First-principles data

[MACE-MPA-0 (machine-learned potential)] InPbTe2 [P4/mmm]: Hill shear modulus = 16.75 GPa, isotropic Young's modulus in the Voigt–Reuss–Hill (VRH) scheme = 43.49 GPa, C11 = 58.03 GPa, C12 = 34.37 GPa, C13 = 17.10 GPa, C33 = 70.37 GPa